formula	symmetry	case	functional	remark	result
TcK2OCl5	Pnma, No. 62	-	r²SCAN+rVV10	-	volume 24 Å^3/atom
Ir5Ru2Fe2	C2/m, No. 12	-	r2SCAN	-	average Fe Bader charge 0.70 e; average Ru Bader charge 0.14 e; average Ir Bader charge -0.34 e
C22H4F8O2	P-1, No. 2	-	r²SCAN + spin-orbit coupling	-	spin splitting of the valence band 0.00 meV; linear spin-splitting coefficient for holes 0.00 eV Å; CB spin splitting 0.00 meV; spin-splitting parameter α of the conduction band 0.00 eV Å
HfCu2Zn4	I4/mmm	-	r2SCAN	metallic, and in good metals electrons carry most of the heat	ratio of bulk modulus to shear modulus 2.35; v_l 4.58 km/s; transverse sound velocity 2.39 km/s; mean sound velocity v_m 2.67 km/s; Debye characteristic temperature 329 K; minimum lattice contribution to the thermal conductivity 0.89 W/m-K
SrLa2S2F4	I4/mmm	-	r2SCAN	-	in-plane (ab) electron effective mass 0.44 m0; effective mass of electrons along the crystallographic c axis 3.4 m0
PuUTl2O6	Fm-3m, No. 225	-	r2SCAN	-	net magnetic moment μ 0.4 μB per atom
Sn2ZnSc	P4/mmm, No. 123	-	r2SCAN	-	plasma frequency 6.74 eV; Fermi-surface rms average of v_F 9.12 ×10⁵ m/s; ρλ 10.7 ×10⁻¹⁶ Ω m²; plasma frequency along the direction where it is lowest 5.93 eV; max. plasma freq. 7.11 eV; product of resistivity and electron mean free path along the most favourable axis 9.74 ×10⁻¹⁶ Ω m²
MoCl5	P-1	-	r²SCAN+U+rVV10	-	average spin moment m_s per Mo site including the moments it induces 1 μ_B
OsTlKF6	C2, No. 5	-	r2SCAN	-	E_above_hull 63 meV/atom; E_coh 4.02 eV per atom; mass per unit volume 5.11 g/cc; heat of formation with spin-orbit effects included -2.190 eV per atom
NiPt2Zn3	P-3m1	-	r2SCAN	-	absolute local spin moment on Ni including SOC 0.29 μ_B
Li2NiP2O8	Cm, No. 8	-	r²SCAN+U	-	formation energy -2.0 eV per atom
Hf2RuPt5	Pbam	99Ru Mössbauer spectrum	r2SCAN	-	Ru Mössbauer shift δ (w.r.t. Ru metal) -0.33 mm/s; electric quadrupole interaction parameter eQV_zz for ruthenium -0.22 mm/s; EFG V_zz (Ru) -2.82 ×10²¹ V/m²; asymmetry parameter η of the Ru EFG tensor 0.09